Within DFT (r2SCAN), a (110) film of Li (about 11 Å thick) is found to have a mean density of states in a window of roughly ±0.2 eV centred on E_F of 0.476 states/eV per atom.

Mo2ReS6 [No. 8] was studied in PBE+D3(BJ), where its mean density of states in a window of roughly ±0.2 eV centred on E_F equals 0.486 states/eV per atom.

TiWRuCu(110) surface [No. 99] (4.4 Å thick film) was studied in DFT (r2SCAN), where its mean density of states in a window of roughly ±0.2 eV centred on E_F equals 0.860 states/eV per atom.

Within optB88-vdW, TaWN2(100) surface [No. 44] (5.8 Å thick film) is found to have a mean density of states in a window of roughly ±0.2 eV centred on E_F of 0.619 states/eV per atom.

Within DFT (PBEsol), GaAlPSb(11-20) surface [No. 160] (6.3 Å thick film) (remark: doubtful) is found to have a mean density of states in a window of roughly ±0.2 eV centred on E_F of 0.117 states/eV per atom.

Within DFT (LDA), CrVP2(010) surface [No. 44] (7.9 Å thick film) (remark: doubtful) is found to have a mean density of states in a window of roughly ±0.2 eV centred on E_F of 0.945 states/eV per atom.

PtCu5 [No. 12] was studied in AM05, where its mean density of states in a window of roughly ±0.2 eV centred on E_F equals 0.315 states/eV per atom.

Zr4PtZn [No. 12] was studied in DFT (PBE), where its mean density of states in a window of roughly ±0.2 eV centred on E_F equals 0.691 states/eV per atom.

A (001) film of MoAs (thickness: approx. 10 Å) was studied in DFT (PBE), where its mean density of states in a window of roughly ±0.2 eV centred on E_F equals 0.785 states/eV per atom.

Within DFT (PBE), NbWSi4 [Cmmm] is found to have a mean density of states in a window of roughly ±0.2 eV centred on E_F of 0.259 states/eV per atom.

MnCoPdNi(110) surface [No. 25] (4.2 Å thick film) was studied in DFT (PBE), where its mean density of states in a window of roughly ±0.2 eV centred on E_F equals 1.061 states/eV per atom, its spin polarization P close to the Fermi level equals -65.45 % and its largest local spin magnetic moment μ_spin equals 3.919 Bohr magnetons.

Within DFT (PBEsol), FeB-type TiSi(100) surface (9.7 Å thick film) is found to have a mean density of states in a window of roughly ±0.2 eV centred on E_F of 0.560 states/eV per atom.

Within PBE+D3(BJ), a sheet of 2H-TaS2 [P63/mmc] (3 layers) is found to have a mean density of states in a window of roughly ±0.2 eV centred on E_F of 0.737 states/eV per atom.

Within DFT (LDA), a sheet of TaWSe4 [No. 12] (1 ML) is found to have a mean density of states in a window of roughly ±0.2 eV centred on E_F of 0.547 states/eV per atom.

A sheet of TiMoS4 [No. 8] (2-layer) was studied in DFT (PBEsol), where its mean density of states in a window of roughly ±0.2 eV centred on E_F equals 0.547 states/eV per atom.

Within DFT (PBEsol), PtPdSi2 [No. 31] is found to have a mean density of states in a window of roughly ±0.2 eV centred on E_F of 0.231 states/eV per atom, a polycrystalline shear modulus in the Voigt-Reuss-Hill approximation of 75.61 GPa and a Young's modulus (Voigt–Reuss–Hill average) of 199.6 GPa.

MoAlB MAB phase was studied in WC, where its mean density of states in a window of roughly ±0.2 eV centred on E_F equals 0.227 states/eV per atom.

WGe2(110) surface [No. 139] (4.7 Å thick film) was studied in RPBE, where its mean density of states in a window of roughly ±0.2 eV centred on E_F equals 0.905 states/eV per atom.

Within DFT (LDA), AgAl(11-20) surface [No. 187] (4.5 Å thick film) (remark: doubtful) is found to have a mean density of states in a window of roughly ±0.2 eV centred on E_F of 0.508 states/eV per atom.

Within DFT (PBE), NbMoAs4(100) surface [No. 12] (12.6 Å thick film) is found to have a mean density of states in a window of roughly ±0.2 eV centred on E_F of 0.447 states/eV per atom.

Nb [Im-3m] was studied in optB86b-vdW, where its mean density of states in a window of roughly ±0.2 eV centred on E_F equals 1.517 states/eV per atom and its average electron speed at the Fermi level equals 5.613 10⁵ m/s.

Within RPBE, HfWFe2 [No. 123] is found to have a mean density of states in a window of roughly ±0.2 eV centred on E_F of 0.767 states/eV per atom, an average electron speed at the Fermi level of 3.237 10⁵ m/s, a spin polarization P close to the Fermi level of 61.75 % and a largest local spin magnetic moment μ_spin of 1.151 Bohr magnetons.

L12 PdCu3 was studied in DFT (PBE), where its mean density of states in a window of roughly ±0.2 eV centred on E_F equals 0.374 states/eV per atom and its average electron speed at the Fermi level equals 6.996 10⁵ m/s.

The (100) surface of ThSb2 [P4/nmm] (8.7 Å film) was studied in r²SCAN+rVV10, where its mean density of states in a window of roughly ±0.2 eV centred on E_F equals 0.611 states/eV per atom.